Sc₂TiSb₃ (space group R3̄m, #166); DFT-PBEsol; phonon-limited electrical resistivity at room temperature in the lowest-resistivity direction: 36.67 μΩ·cm; resistivity anisotropy ρ_max/ρ_min: 1.67; electron-phonon resistivity at 77 K in the Ziman approximation: 6.47 μΩ·cm; relative temperature coefficient of the electron-phonon resistivity, d(ln ρ)/dT, at room temperature: 0.37 % per K; τ_Drude(300 K): 15.1 fs; DFT-PBEsol intraband plasma frequency: 2.77 eV
Li₃In (space group P4/mmm, #123); DFT-PBEsol; phonon-limited electrical resistivity at room temperature in the lowest-resistivity direction: 13.47 μΩ·cm; resistivity anisotropy ρ_max/ρ_min: 1.49; electron-phonon resistivity at 77 K in the Ziman approximation: 3.09 μΩ·cm; relative temperature coefficient of the electron-phonon resistivity, d(ln ρ)/dT, at room temperature: 0.364 % per K; τ_Drude(300 K): 7.3 fs; DFT-PBEsol intraband plasma frequency: 6.24 eV
PtAl₅ (space group I4/mcm, #140); DFT-PBEsol; phonon-limited electrical resistivity at room temperature in the lowest-resistivity direction: 7.92 μΩ·cm; resistivity anisotropy ρ_max/ρ_min: 3.47; electron-phonon resistivity at 77 K in the Ziman approximation: 1.76 μΩ·cm; relative temperature coefficient of the electron-phonon resistivity, d(ln ρ)/dT, at room temperature: 0.39 % per K; τ_Drude(300 K): 18.2 fs; DFT-PBEsol intraband plasma frequency: 4.22 eV
Sr₂Cu₂Br (space group P6̄m2, #187); DFT-PBEsol; phonon-limited electrical resistivity at room temperature in the lowest-resistivity direction: 11.55 μΩ·cm; resistivity anisotropy ρ_max/ρ_min: 245.76; electron-phonon resistivity at 77 K in the Ziman approximation: 3.42 μΩ·cm; relative temperature coefficient of the electron-phonon resistivity, d(ln ρ)/dT, at room temperature: 0.35 % per K; τ_Drude(300 K): 19.1 fs; DFT-PBEsol intraband plasma frequency: 3.85 eV
BaZn2Ge2 (space group I4/mmm); DFT-PBEsol; phonon-limited electrical resistivity at room temperature in the lowest-resistivity direction: 35.38 μΩ·cm; resistivity anisotropy ρ_max/ρ_min: 1.49; electron-phonon resistivity at 77 K in the Ziman approximation: 8.17 μΩ·cm; relative temperature coefficient of the electron-phonon resistivity, d(ln ρ)/dT, at room temperature: 0.346 % per K; τ_Drude(300 K): 10.0 fs; DFT-PBEsol intraband plasma frequency: 3.51 eV
Li2Be3Si (space group P63/mmc); DFT-PBEsol; phonon-limited electrical resistivity at room temperature in the lowest-resistivity direction: 10.72 μΩ·cm; resistivity anisotropy ρ_max/ρ_min: 1.60; electron-phonon resistivity at 77 K in the Ziman approximation: 0.52 μΩ·cm; relative temperature coefficient of the electron-phonon resistivity, d(ln ρ)/dT, at room temperature: 0.511 % per K; τ_Drude(300 K): 44.8 fs; DFT-PBEsol intraband plasma frequency: 2.77 eV
Li₂PdH₂ (space group I4/mmm, #139); DFT (r2SCAN); phonon-limited electrical resistivity at room temperature in the lowest-resistivity direction: 7.42 μΩ·cm
LaNi₂Al₃ (space group Cmcm, #63); DFT (r2SCAN); phonon-limited electrical resistivity at room temperature in the lowest-resistivity direction: 16.94 μΩ·cm; resistivity anisotropy ρ_max/ρ_min: 1.83; r2SCAN electron-phonon resistivity at 77 K in the Ziman approximation: 3.39 μΩ·cm; temperature coefficient of the phonon-limited resistivity at room temperature in r2SCAN: 0.373 % per K; r2SCAN Drude scattering time τ at room temperature: 18.9 fs; unscreened plasma frequency ωp from the r²SCAN functional: 3.35 eV
Li₂PdF (space group R3̄m, #166); DFT-PBEsol; phonon-limited electrical resistivity at room temperature in the lowest-resistivity direction: 3.98 μΩ·cm; resistivity anisotropy ρ_max/ρ_min: 46.16; electron-phonon resistivity at 77 K in the Ziman approximation: 0.89 μΩ·cm; relative temperature coefficient of the electron-phonon resistivity, d(ln ρ)/dT, at room temperature: 0.37 % per K; τ_Drude(300 K): 34.5 fs; DFT-PBEsol intraband plasma frequency: 4.90 eV
KAlSi (space group P4/nmm, #129); DFT-PBEsol; phonon-limited electrical resistivity at room temperature in the lowest-resistivity direction: 46.59 μΩ·cm; resistivity anisotropy ρ_max/ρ_min: 229.89; electron-phonon resistivity at 77 K in the Ziman approximation: 8.91 μΩ·cm; relative temperature coefficient of the electron-phonon resistivity, d(ln ρ)/dT, at room temperature: 0.38 % per K; τ_Drude(300 K): 14.6 fs; DFT-PBEsol intraband plasma frequency: 2.19 eV
HfFeRu₂ (space group Fm3̄m, #225); DFT-PBEsol; phonon-limited electrical resistivity at room temperature in the lowest-resistivity direction: 15.48 μΩ·cm; average current spin polarisation with electron–phonon scattering alone: -49 %; absolute value of the average spin polarisation of the phonon-limited current: 49 %; phonon-limited current spin polarization P, maximized over direction: 49 %
Hf₂SnB₃ (space group P6̄m2, #187); DFT (r2SCAN); phonon-limited electrical resistivity at room temperature in the lowest-resistivity direction: 9.33 μΩ·cm; resistivity anisotropy ρ_max/ρ_min: 6.65; r2SCAN electron-phonon resistivity at 77 K in the Ziman approximation: 1.97 μΩ·cm; temperature coefficient of the phonon-limited resistivity at room temperature in r2SCAN: 0.40 % per K; r2SCAN Drude scattering time τ at room temperature: 24.8 fs; unscreened plasma frequency ωp from the r²SCAN functional: 3.90 eV
YTcSi (space group P4/nmm, #129); DFT-PBEsol; phonon-limited electrical resistivity at room temperature in the lowest-resistivity direction: 41.01 μΩ·cm; resistivity anisotropy ρ_max/ρ_min: 3.74; electron-phonon resistivity at 77 K in the Ziman approximation: 8.71 μΩ·cm; relative temperature coefficient of the electron-phonon resistivity, d(ln ρ)/dT, at room temperature: 0.37 % per K; τ_Drude(300 K): 10.1 fs; DFT-PBEsol intraband plasma frequency: 2.99 eV
NaMg₂Pd₂Pt (space group P4/mmm, #123); DFT (r2SCAN); phonon-limited electrical resistivity at room temperature in the lowest-resistivity direction: 2.88 μΩ·cm; resistivity anisotropy ρ_max/ρ_min: 1.48; r2SCAN electron-phonon resistivity at 77 K in the Ziman approximation: 0.62 μΩ·cm; temperature coefficient of the phonon-limited resistivity at room temperature in r2SCAN: 0.354 % per K; r2SCAN Drude scattering time τ at room temperature: 36.9 fs; unscreened plasma frequency ωp from the r²SCAN functional: 6.41 eV
MgPt₂Zn (space group P4/mmm, #123); DFT-PBEsol; phonon-limited electrical resistivity at room temperature in the lowest-resistivity direction: 2.92 μΩ·cm; resistivity anisotropy ρ_max/ρ_min: 1.27; electron-phonon resistivity at 77 K in the Ziman approximation: 0.64 μΩ·cm; relative temperature coefficient of the electron-phonon resistivity, d(ln ρ)/dT, at room temperature: 0.35 % per K; τ_Drude(300 K): 29.3 fs; DFT-PBEsol intraband plasma frequency: 7.01 eV
rock-salt TiC (space group Fm3̄m, #225); DFT-PBEsol; phonon-limited electrical resistivity at room temperature in the lowest-resistivity direction: 12.49 μΩ·cm; resistivity anisotropy ρ_max/ρ_min: 1.00; square-wire resistivity ρ (w = 8 nm, T = 300 K): 35.2 μΩ·cm
TiB (space group Pnma); DFT-PBEsol; phonon-limited electrical resistivity at room temperature in the lowest-resistivity direction: 9.28 μΩ·cm; resistivity anisotropy ρ_max/ρ_min: 2.53; electron-phonon resistivity at 77 K in the Ziman approximation: 0.70 μΩ·cm; relative temperature coefficient of the electron-phonon resistivity, d(ln ρ)/dT, at room temperature: 0.47 % per K; τ_Drude(300 K): 16.9 fs; DFT-PBEsol intraband plasma frequency: 4.37 eV
TcRh₄ (space group R3̄m, #166); DFT-PBEsol; phonon-limited electrical resistivity at room temperature in the lowest-resistivity direction: 7.23 μΩ·cm; resistivity anisotropy ρ_max/ρ_min: 2.38; electron-phonon resistivity at 77 K in the Ziman approximation: 1.08 μΩ·cm; relative temperature coefficient of the electron-phonon resistivity, d(ln ρ)/dT, at room temperature: 0.373 % per K; τ_Drude(300 K): 8.9 fs; DFT-PBEsol intraband plasma frequency: 7.83 eV
Ni₂ZrSb (space group P6₃/mmc, #194); DFT-PBEsol; phonon-limited electrical resistivity at room temperature in the lowest-resistivity direction: 39.91 μΩ·cm; resistivity anisotropy ρ_max/ρ_min: 3.35; electron-phonon resistivity at 77 K in the Ziman approximation: 8.54 μΩ·cm; relative temperature coefficient of the electron-phonon resistivity, d(ln ρ)/dT, at room temperature: 0.36 % per K; τ_Drude(300 K): 9.8 fs; DFT-PBEsol intraband plasma frequency: 3.10 eV
ZrCuSiAs (space group P4/nmm, #129); DFT-PBEsol; phonon-limited electrical resistivity at room temperature in the lowest-resistivity direction: 14.08 μΩ·cm; resistivity anisotropy ρ_max/ρ_min: 2.84; electron-phonon resistivity at 77 K in the Ziman approximation: 1.67 μΩ·cm; relative temperature coefficient of the electron-phonon resistivity, d(ln ρ)/dT, at room temperature: 0.40 % per K; τ_Drude(300 K): 26.3 fs; DFT-PBEsol intraband plasma frequency: 3.22 eV
BaCu₂Ga (space group R3̄m, #166); DFT (r2SCAN); phonon-limited electrical resistivity at room temperature in the lowest-resistivity direction: 15.56 μΩ·cm; resistivity anisotropy ρ_max/ρ_min: 9.10; r2SCAN electron-phonon resistivity at 77 K in the Ziman approximation: 4.77 μΩ·cm; temperature coefficient of the phonon-limited resistivity at room temperature in r2SCAN: 0.34 % per K; r2SCAN Drude scattering time τ at room temperature: 8.1 fs; unscreened plasma frequency ωp from the r²SCAN functional: 5.22 eV
Li₂Zn₂Ge (space group I4₁/amd, #141); DFT-PBEsol; phonon-limited electrical resistivity at room temperature in the lowest-resistivity direction: 26.53 μΩ·cm; resistivity anisotropy ρ_max/ρ_min: 1.41; electron-phonon resistivity at 77 K in the Ziman approximation: 5.49 μΩ·cm; relative temperature coefficient of the electron-phonon resistivity, d(ln ρ)/dT, at room temperature: 0.36 % per K; τ_Drude(300 K): 7.6 fs; DFT-PBEsol intraband plasma frequency: 4.69 eV
ScNi₂Zn (space group Fm3̄m, #225); DFT-PBEsol; phonon-limited electrical resistivity at room temperature in the lowest-resistivity direction: 14.94 μΩ·cm; resistivity anisotropy ρ_max/ρ_min: 1.00; electron-phonon resistivity at 77 K in the Ziman approximation: 2.88 μΩ·cm; relative temperature coefficient of the electron-phonon resistivity, d(ln ρ)/dT, at room temperature: 0.35 % per K; τ_Drude(300 K): 8.5 fs; DFT-PBEsol intraband plasma frequency: 6.19 eV
Li2TaH5 (space group R-3m); DFT-PBEsol; phonon-limited electrical resistivity at room temperature in the lowest-resistivity direction: 53.13 μΩ·cm; resistivity anisotropy ρ_max/ρ_min: 29.38; electron-phonon resistivity at 77 K in the Ziman approximation: 15.59 μΩ·cm; relative temperature coefficient of the electron-phonon resistivity, d(ln ρ)/dT, at room temperature: 0.38 % per K; τ_Drude(300 K): 4.1 fs; DFT-PBEsol intraband plasma frequency: 3.89 eV
LaNi2Si2 (space group I4/mmm); DFT (r2SCAN); phonon-limited electrical resistivity at room temperature in the lowest-resistivity direction: 19.12 μΩ·cm; resistivity anisotropy ρ_max/ρ_min: 1.72; r2SCAN electron-phonon resistivity at 77 K in the Ziman approximation: 4.40 μΩ·cm; temperature coefficient of the phonon-limited resistivity at room temperature in r2SCAN: 0.363 % per K; r2SCAN Drude scattering time τ at room temperature: 8.6 fs; unscreened plasma frequency ωp from the r²SCAN functional: 4.64 eV
Fe₂Al (space group P3̄m1, #164); DFT-PBEsol; phonon-limited electrical resistivity at room temperature in the lowest-resistivity direction: 7.26 μΩ·cm; average current spin polarisation with electron–phonon scattering alone: 66 %; absolute value of the average spin polarisation of the phonon-limited current: 66 %; phonon-limited current spin polarization P, maximized over direction: 72 %
HfVSi (space group P4/nmm, #129); DFT-PBEsol; phonon-limited electrical resistivity at room temperature in the lowest-resistivity direction: 14.30 μΩ·cm; resistivity anisotropy ρ_max/ρ_min: 2.13; electron-phonon resistivity at 77 K in the Ziman approximation: 1.81 μΩ·cm; relative temperature coefficient of the electron-phonon resistivity, d(ln ρ)/dT, at room temperature: 0.40 % per K; τ_Drude(300 K): 20.0 fs; DFT-PBEsol intraband plasma frequency: 3.75 eV
1T-SiTe₂ (space group P3̄m1, #164); DFT-PBEsol; phonon-limited electrical resistivity at room temperature in the lowest-resistivity direction: 45.75 μΩ·cm; resistivity anisotropy ρ_max/ρ_min: 5.34; electron-phonon resistivity at 77 K in the Ziman approximation: 12.93 μΩ·cm; relative temperature coefficient of the electron-phonon resistivity, d(ln ρ)/dT, at room temperature: 0.348 % per K; τ_Drude(300 K): 4.5 fs; DFT-PBEsol intraband plasma frequency: 4.15 eV
ThMgGe (space group I4/mmm); DFT-PBEsol; phonon-limited electrical resistivity at room temperature in the lowest-resistivity direction: 15.10 μΩ·cm; resistivity anisotropy ρ_max/ρ_min: 2.97; electron-phonon resistivity at 77 K in the Ziman approximation: 3.35 μΩ·cm; relative temperature coefficient of the electron-phonon resistivity, d(ln ρ)/dT, at room temperature: 0.36 % per K; τ_Drude(300 K): 20.6 fs; DFT-PBEsol intraband plasma frequency: 3.50 eV
fluorite-type PtAl2 (space group Fm-3m); DFT-PBEsol; phonon-limited electrical resistivity at room temperature in the lowest-resistivity direction: 6.76 μΩ·cm; resistivity anisotropy ρ_max/ρ_min: 1.00; electron-phonon resistivity at 77 K in the Ziman approximation: 1.01 μΩ·cm; relative temperature coefficient of the electron-phonon resistivity, d(ln ρ)/dT, at room temperature: 0.38 % per K; τ_Drude(300 K): 11.3 fs; DFT-PBEsol intraband plasma frequency: 8.00 eV
Sn₄P₃ (space group R3̄m, #166); DFT (r2SCAN); phonon-limited electrical resistivity at room temperature in the lowest-resistivity direction: 18.89 μΩ·cm; resistivity anisotropy ρ_max/ρ_min: 2.00; r2SCAN electron-phonon resistivity at 77 K in the Ziman approximation: 3.42 μΩ·cm; temperature coefficient of the phonon-limited resistivity at room temperature in r2SCAN: 0.366 % per K; r2SCAN Drude scattering time τ at room temperature: 9.6 fs; unscreened plasma frequency ωp from the r²SCAN functional: 4.73 eV
Co₃AuN (space group Pm3̄m, #221); DFT-PBEsol; phonon-limited electrical resistivity at room temperature in the lowest-resistivity direction: 19.63 μΩ·cm; average current spin polarisation with electron–phonon scattering alone: 27 %; absolute value of the average spin polarisation of the phonon-limited current: 27 %; phonon-limited current spin polarization P, maximized over direction: 27 %